Computed values

Calculations on the etch step (*Ge)GeH3 + *Ge-H → *Ge + *Ge + GeH4(g) (GeH4 leaving, with a neighbour's H; once the site has reacted with 2 H2) on Ge(111) surface with each topmost Ge atom bonded to one H atom (1.25 nm² cell) with r2SCAN+rVV10 (remark: not checked against measurements; may include the relief of strain in an etched pit) yield a reaction energy (to the adsorbed products, before desorption) of 0.83 eV.
Calculations on Ti on Al's site in NbAl3 (I4/mmm) (the lowest of the inequivalent sites) with RPBE on r2SCAN geometries (remark: not checked against measurements) yield a solution energy (against bulk Ti and bulk Al) of 0.49 eV.
Calculations on gaseous SnMe3(NiPr2) (name: (diisopropylamido)trimethyltin) with ωB97M-V//ωB97X-D3(BJ) (remark: not checked against measurements; the ion is at best metastable) yield an adiabatic electron affinity of -0.56 eV and an anion vertical detachment energy of 0.99 eV.
With PBEsol, we obtain for a perfect crystal of C11b WSi2 (pulled normal to (112) at 0 K with the lateral lattice held and no shear, in its smallest cell, which allows no slip, tension positive) a normal stress (at 0% strain) of 0.2 GPa, a normal stress (at 3% strain) of 13.6 GPa, a normal stress (at 6% strain) of 23.5 GPa, a normal stress (at 9% strain) of 30.5 GPa, a normal stress (at 12% strain) of 34.7 GPa and a normal stress (at 15% strain) of 36.3 GPa.